r2SCAN + T-matrix and Boltzmann transport run on 3C-carborundum [F-43m, no. 216], erbium substitutional on silicon (ErSi), BTE-RTA, T = 300 K, q = -1, n_def = 1e20 cm⁻³, carrier-phonon scattering not included (remark: this method missed its lab check on dopants that give free carriers; the defect's scattering is probably a little low) finished: 50% accumulation frequency of the lattice thermal conductivity = 5.8 THz, phonon mean free path at 50% cumulative thermal conductivity = 84 nm
DD-PBE0 on HSE06 geometries run on low quartz (silicon(IV) oxide), scandium substitutional on silicon (ScSi), charge 0, spin 1/2, about C1 symmetry, nucleus: Si with 4 O at 1.59 to 1.63 Å, 4.18 Å from the atom with the most spin (remark: HSE06, which gave the structure, may spread the hole too far; the isotropic part lacks core polarization) finished: A_iso(²⁹Si) = 1.54 MHz, b(²⁹Si) (A∥ = a + 2b) = -0.25 MHz
r2SCAN meta-GGA run on CoSi (cobalt monosilicide) [P2_13, no. 198], freestanding 0.62 nm (110) film, 12 atomic layers thick, Si termination on both surfaces, each cut 0.58 Å above the underlying Co/Si plane, T = 300 K, I ∥ [1-10] (remark: not checked against measurements; magnetic here, unlike the bulk, perhaps spuriously; functionals differ widely on its moments) finished: ballistic-limit G/W = 1.29 G₀/nm, Sharvin conductance per unit area = 0.161 ×10¹⁵ S/m², Sharvin conductance per unit area relative to the bulk value = 2.45, σ/σ_bulk (same constant τ) = 4.23, G↑/(G↑ + G↓) in the ballistic limit (↑ = majority spin) = 100 %
ωB97M-V//ωB97X-D3(BJ) run on gaseous SnH3F, name: fluorotrihydridotin (remark: not checked against measurements) finished: vertical ionisation energy (VIE) = 11.96 eV, adiabatic ionization potential with rearrangement of the cation = 9.09 eV, adiabatic electron affinity (EA_a) = 0.19 eV, vertical detachment energy (VDE) of the anion = 1.83 eV
PBEsol ΔSCF on r2SCAN geometries run on amorphous HfO2 between TiN(001) electrodes, mean line of the regular O atoms 3 to 5.5 Å from the metal in the amorphous HfO2 in a stack (remark: one small model of the interface; the stack has a lower, rebuilt form; the oxide's binding energies are probably too high) finished: oxygen 1s photoelectron binding energy Eb below the Fermi level, calibrated to one experimental reference line = 531.34 eV
r2SCAN + a Boltzmann size-effect model run on orthorhombic tricopper germanide, upper face (101), I along [010], single grain, diffuse surfaces (p = 0), lattice parameters with a less than b (remark: not checked against measurements; its bulk resistivity comes from a calculation that missed its lab check) finished: film resistivity ρ at t = 5 nm, T = 295 K = 16.1 μΩ cm, film resistivity ρ at t = 10 nm, T = 295 K = 12.0 μΩ cm, film resistivity ρ at t = 20 nm, T = 295 K = 9.72 μΩ cm
rev-vdW-DF2//r2SCAN+rVV10 run on amorphous Al2O3 with 7.2 OH per nm², reaction [C4H10O3Si]H* + MoO2Cl2 → [C4H10O3Si]MoO2Cl* + HCl at a full inhibitor layer of butyltrihydroxysilane (bound by Si(nBu)(OH)3 + OH* → SiC4H11O3* + H2O; 3.6 per nm²), 1.11 nm² cell (remark: not checked against measurements; an unconfirmed saddle; one patch of a glass that a learned potential made; the slab has a lower form) finished: ETS relative to the separated reactants = 0.36 eV, ΔE‡ (from the adsorbed state) = 0.80 eV
DFT (PBEsol) run on Ca-doped rutile TiO2 with 2 Ca replacing Ti and 2 O vacancies per 8 formula units, lowest arrangement found, stress-free, space group Amm2, the ideal rutile cell's axes a ≤ b, single domain at 0 K and fixed strain (remark: the same calculation in r2SCAN+rVV10 missed its lab check; the rutile cell is probably only metastable; the rutile cell is partly reconstructed; its symmetry isn't settled; undoped rutile TiO2 comes out much too soft) finished: orientationally averaged static dielectric constant = 23.5, static dielectric constant ε0 in the a direction = 20.2, static dielectric constant along b = 20.2, static permittivity parallel to the c axis = 30.0
HSE06 on r2SCAN geometries run on gallium zinc oxide (amorphous, 1 Ga per 5 Zn), Zn atom (neighbours O at 1.96, 1.97, 1.99 and 2.03 Å; nearest metal Zn at 2.63 Å; 2.59 Å from the defect) at interstitial H (charge +1; as a hydroxyl; nearest metals Zn at 2.4 Å, Zn at 2.6 Å, Zn at 2.6 Å, Zn at 2.6 Å and Zn at 2.7 Å) (remark: such values missed their lab check; a learned potential made the glass) finished: electric quadrupole interaction constant C_Q(⁶⁷Zn) = 14.5 MHz, asymmetry ηQ of the quadrupole coupling tensor = 0.14
PBE0-D3(BJ)//ωB97X-D3(BJ) run on the gas-phase ion-pair formation e⁻ + AlCl2(dmp) → AlCl2⁻ + dmp⁺ (rearranged) + e⁻, dmp: 3-dimethylaminopropyl (remark: not checked against measurements) finished: thermochemical onset at 0 K = 7.41 eV
CCSD(T)//ωB97M-V run on gas-phase reaction Hf(OMe)3(OEt) → HfH(OMe)3 + MeCHO (remark: not checked against measurements; the saddle lies below the separated products) finished: Δ‡H at 298 K (one step) = 210.3 kJ/mol
HSE06-D3(BJ) on r2SCAN+rVV10 geometries run on bilayer InSe (parallel, AbbA BccB stacking), out-of-plane pressure of 8 GPa, stacking labeled bottom to top, anions in uppercase (remark: not checked against measurements; rough at this method's coarser settings) finished: potential step (top vacuum minus bottom vacuum) = 6.1 mV
PBE0-D3(BJ)//ωB97X-D3(BJ) run on insertion AlH(CH3)2(g) + SiF2(g) → Al(SiHF2)(CH3)2(g) finished: enthalpy of reaction at 298 K = -135.2 kJ/mol
r2SCAN+rVV10 run on copper cluster (n = 3) on a bare InP(110) substrate, most favorable adsorption geometry found, cluster unreacted with the surface (remark: this method missed its lab check; may include a change of the surface itself; an atom lies within the surface; rests on an intact structure that is metastable against reacting with the surface; the flat form isn't level) finished: excess energy per atom relative to the bulk metal = 0.97 eV, binding energy per atom relative to free atoms (positive = bound) = 3.16 eV
HSE06 hybrid DFT run on monoclinic HfO2 [P21/c], N on O's site next to interstitial H, in its lowest form at each charge (remark: the pair may not be bound; not checked against measurements) finished: lowest eigenvalue of the elastic dipole tensor in charge state -2, with the Fermi level at the VBM (positive for lattice expansion) = -0.5 eV, intermediate principal component of the defect elastic dipole in charge state -2, Fermi energy at the valence-band maximum, positive for a defect that expands the host = 4.6 eV, largest principal value of the elastic dipole tensor in charge state -2 with the Fermi level at the VBM (positive for lattice expansion) = 14.2 eV
ωB97X-D3(BJ) run on gaseous SiHFBrI⁺, doublet, cation of: bromofluoroiodosilane finished: zero-point energy = 0.378 eV, lowest harmonic vibrational wavenumber = 99 cm^-1, maximum harmonic vibrational wavenumber = 2381 cm^-1